Crystal; Space group; Case; Theory; Remark; E_f [eV]
Ta5W4Pd; P4/mmm, No. 123; neutral tantalum on the tungsten site (TaW) (8-fold site), 40-atom simulation cell, with respect to the elemental phases; MS-B86bl; doubtful: it includes the strain energy of another functional's geometry; 0.10